rhombohedral potassium niobate (uniaxial strain ε = -0.75% along [1-100]) was studied in mBJ, where its calculated lowest direct bandgap equals 3.759 eV.
Within MACE-MPA-0+D3(BJ) (machine-learned potential), CuInSTe (I2_12_12_1, no. 24) is found to have a lowest zone-center optical phonon frequency (negative if imaginary) of 53.24 1/cm.
Within DFT-HSE06, AgCd2InS4 (I-42m, no. 121) is found to have a lowest zone-center optical phonon frequency (negative if imaginary) of 47.54 1/cm.
CoPt3O6 (Cmmm, no. 65) (under 4 GPa) was studied in MS1 (remark: not the ground state), where its mean atomic volume equals 11 A^3/atom.
Within DFT-r2SCAN, ScAl3 (R-3m) is found to have a ρ of 3.052 g/cm^3, a mean nearest-neighbour (NN) spacing of 2.814 Å, a unit-cell edge length a of 5.838 Å, a length of lattice vector c of 20.89 Å and a mean distance d_avg of the 12 nearest atoms from the Sc site of 2.912 Å. Experiment gives ScAl3 (Pm-3m) a density of 3.032 g/cm³ (X-ray density).
Within N12, NaB2NbO6 (R-3) is found to have an E_f of -2.5 eV per atom.
Within DFT-r2SCAN, CsYSTe (R3m, no. 160) is found to have a calculated lowest direct bandgap of 2.326 eV.
La2Ga2O2Se3S (Pmc21) was studied in DFT-HSE06 (remark: without LO-TO splitting), where its maximum zone-center phonon frequency (no LO-TO splitting) equals 687 1/cm.